{"formula": "NbMoTe₄", "sg": "P6̄m2", "case": "neutral H interstitial, calculated in a cell of 24 atoms", "xc": "rVV10", "largest shift of a host atom [Å]": 0.130}
{"formula": "ordered Zr₀.₅Ti₀.₅H₂", "sg": "C2/m", "case": "neutral C interstitial, calculated in a cell of 24 atoms", "xc": "DFT (r2SCAN)", "largest shift of a host atom [Å]": 0.162}
{"formula": "RuCoNi2Si8", "sg": "P4/mmm", "case": "neutral Co interstitial, 24-atom cell", "xc": "DFT (PBE)", "largest shift of a host atom [Å]": 0.092}
{"formula": "ordered Ge₀.₅Si₂.₅N₄", "sg": "I4̄", "case": "neutral interstitial N, calculated in a cell of 28 atoms", "xc": "DFT (PBE)", "largest shift of a host atom [Å]": 0.643}